DFT results

| Crystal | Space group | Case | Functional | Result | experiment |
|---|---|---|---|---|---|
| orthorhombic HfNZr | #31 | neutral V_N | DFT-r2SCAN | vacancy-induced Δμ_tot 0.00 Bohr magnetons | - |
| rhombohedral Li₈Nb₇O₂₄Ta | #146 | - | DFT-r2SCAN | V/N 10.6 Å^3/atom | - |
| tetragonal Ag₂MgSe₄Si | #121 | - | DFT-HSE06 | calculated minimum direct energy gap 1.86 eV | - |
| monoclinic O₆Sr₃Ta | #14 | - | r2SCAN+rVV10 | formation enthalpy -3.04 eV atom⁻¹ | - |
| orthorhombic lanthanum tantalate | - | - | DFT-HSE06 | formation enthalpy -3.35 eV atom⁻¹ | - |
| monoclinic AgNpO₄ | #14 | - | DFT-r2SCAN | net spin moment 0.00 Bohr magnetons per atom | - |
| chalcopyrite silver indium selenide | - | - | r2SCAN+rVV10 | volumetric mass density 5.72 g/cc; energy relative to competing phases -19 meV/atom; atomisation energy per atom 3.29 eV atom⁻¹ | density 5.81 g/cm³ (chalcopyrite, X-ray), cohesive energy 3.122 eV per atom (heat of atomization) |
| tetragonal S₄Sc₅Si | #87 | - | DFT-PBEsol | shear elastic modulus 62 GPa; elastic modulus 155 GPa | - |
| orthorhombic InMgPt | #62 | - | r2SCAN+rVV10 | formation enthalpy -0.64 eV atom⁻¹ | - |
| ScGe2 | Cmcm | (021) surface | DFT-PBEsol | workfunction 4.62 eV | - |
| orthorhombic Be₁₆OTe₃₁Zn₁₆ | #44 | - | HSEsol | formation enthalpy -0.54 eV atom⁻¹ | - |
| TiZn8In7P8S8 | R3m | - | B3LYP | formation enthalpy -0.68 eV atom⁻¹ | - |
| monoclinic MoN₃Y | #15 | - | DFT-HSE06 | formation enthalpy -0.94 eV atom⁻¹ | - |
| trigonal CaF₆Mn₂(21̄1̄2) surface | #162 | - | DFT-r2SCAN | surface energy 0.56 J m⁻² | - |
| tetragonal HfZn₄(110) surface | #87 | slab: large | BEEF-vdW, on RPBE's structures | BEEF-vdW hydrogen adsorption energy E_ads -0.17 eV; BEEF-vdW nitrogen adsorption energy E_ads -1.71 eV; BEEF-vdW adsorption energy difference (H minus N) 1.55 eV | - |
| hexagonal AlCu₂Sm | #194 | - | DFT-r2SCAN | formation enthalpy -0.36 eV atom⁻¹ | - |
| orthorhombic NiSr₄ | #64 | - | r2SCAN+rVV10 | B0 16 GPa | - |
| Ba2CuO2Cl | R-3m | - | DFT-r2SCAN | volumetric mass density 4.48 g/cc; energy relative to competing phases -39 meV/atom; atomisation energy per atom 4.85 eV atom⁻¹ | - |
| orthorhombic MgSiN2 | Pna21 | - | the study of doping limits (r2SCAN, against HSE06's band edges) | E_CBM − E_pin for n-type doping 0.83 eV; lowest Fermi level attainable by p-type doping, referenced to the VBM 0.65 eV | - |
| monoclinic BaO₅Sr₄ | #12 | - | r2SCAN+rVV10 | formation enthalpy -2.98 eV atom⁻¹ | - |
| orthorhombic BrCdSb | #63 | - | rev-vdW-DF2 | net spin moment 0.00 Bohr magnetons per atom | - |
| Hf2Pt9Cd | P4/mmm | - | DFT-r2SCAN | formation enthalpy -0.88 eV atom⁻¹ | - |
| orthorhombic CeCs₂O₃ | #36 | - | HSE06+D3 | calculated minimum direct energy gap 4.18 eV; calculated E_gap with SO coupling 4.02 eV; volumetric mass density 5.50 g/cc; energy relative to competing phases -30 meV/atom | - |
| orthorhombic NZnZr₃ | #63 | neutral V_N, at the N-rich extreme | DFT-r2SCAN | formation energy E_f 4.97 eV | - |